{"compound": "GaIr2Ti", "space_group": "P4/mmm", "system": "Sc on the Ti site (Sc_Ti), substitution level 1/8", "method": "SevenNet-0 (machine-learned potential)", "substitution energy E_sub [eV]": -0.48}
{"compound": "MoTaS3Te", "space_group": "P2/m", "system": "W on the Mo site (W_Mo), substitution level 1/4", "method": "r2SCAN+rVV10", "substitution energy E_sub [eV]": 0.35}
{"compound": "Rb2TeO4 (rubidium tellurate)", "space_group": "I4/mmm", "system": "F on the O site (F_O) (next to 2 Te), substitution level 1/20", "method": "r²SCAN", "substitution energy E_sub [eV]": -0.90}
{"compound": "In2Ga3P2As3", "space_group": "Cm", "system": "Ge substituting for In (next to 3 As and 1 P), 1 in 6", "method": "WC", "remark": "doubtful: it includes the strain energy of another functional's geometry", "substitution energy E_sub [eV]": 0.72}
{"compound": "Mo4S2Se5Te", "space_group": "Pm", "system": "vanadium on the Mo site (next to 2 S, 3 Se and 1 Te), substitution level 1/16", "method": "rev-vdW-DF2", "remark": "doubtful: it includes the strain energy of another functional's geometry", "substitution energy E_sub [eV]": -0.20}
{"compound": "MAX-phase GaMo2C", "system": "Ru on the Mo site (Ru_Mo), substitution level 1/16", "method": "r²SCAN", "substitution energy E_sub [eV]": 0.72}
{"compound": "SiC (silicon carbide)", "space_group": "P3m1", "system": "Se on the C site (Se_C) (site 5 of 5), substitution level 1/20", "method": "PBEsol", "substitution energy E_sub [eV]": 3.47}
{"compound": "ε-tungsten semicarbide", "system": "Mg on the W site (Mg_W), substitution level 1/18", "method": "r2SCAN+D3(BJ)-ATM", "substitution energy E_sub [eV]": -0.07}
{"compound": "Ga4TeS3", "space_group": "Cm", "system": "P on the S site (P_S) (site 1 of 3), substitution level 1/12", "method": "PET-OMat-S (machine-learned potential)", "remark": "doubtful: it includes the strain energy of another functional's geometry", "substitution energy E_sub [eV]": 1.24}
{"compound": "GeSi7", "space_group": "R-3m", "system": "N on the Ge site (N_Ge), +0.8% biaxial strain in the (0001) plane (cubic {111}), 1 in 4 substituted", "method": "SCAN+rVV10", "remark": "doubtful: it includes the strain energy of another functional's geometry", "substitution energy E_sub [eV]": 1.25}
{"compound": "InGa3P3As", "space_group": "R3m", "system": "Si substituting for As, 1 in 4", "method": "r2SCAN+rVV10", "substitution energy E_sub [eV]": 1.38}
{"compound": "Li2B2S5", "space_group": "Cmcm", "system": "Si substituting for B, 1 in 8", "method": "HSE06", "substitution energy E_sub [eV]": 0.57}
{"compound": "NiAs-type AlAs", "space_group": "P63/mmc", "system": "Si substituting for Al, 1 in 18", "method": "MACE-MPA-0 (machine-learned potential)", "substitution energy E_sub [eV]": 0.93}
{"compound": "Ca2MgZnBi4", "space_group": "C2", "system": "Ga substituting for Zn, 1 in 4", "method": "r2SCAN+SOC", "remark": "doubtful: it includes the strain energy of another functional's geometry", "substitution energy E_sub [eV]": 0.60}
{"compound": "RhInF6", "space_group": "R-3", "system": "Ir on the Rh site (Ir_Rh), substitution level 1/4", "method": "HSE06", "remark": "doubtful: it includes the strain energy of another functional's geometry", "substitution energy E_sub [eV]": 1.27}
{"compound": "Ga7InP2As6", "space_group": "Cm", "system": "Bi on the As site (Bi_As) (site 3 of 6), substitution level 1/12", "method": "optB86b-vdW", "remark": "doubtful: it includes the strain energy of another functional's geometry", "substitution energy E_sub [eV]": 1.10}